Computed values

When a platinum atom occupying a zinc lattice site (PtZn) in indium gallium zinc oxide in R3m (ordered model, charge +2, 2 unpaired electrons, no free-carrier scattering, 1e20 defects/cm³, averaged over directions) is calculated with HSE06 (partly with r2SCAN force constants) + T-matrix and Boltzmann transport (remark: the same calculation in r2SCAN missed its lab check on dopants that give free carriers; the defect's scattering is probably a little low; leaves out scattering by the defect's spin or reorientation; the real, disordered material conducts heat much less well), the lattice thermal conductivity at 300 K with a boundary scattering length of 20 nm is 4.71 W/(m K), the lattice thermal conductivity at 300 K with a boundary scattering length of 100 nm is 7.19 W/(m K) and the lattice thermal conductivity at 300 K with a boundary scattering length of 1000 nm is 10.6 W/(m K).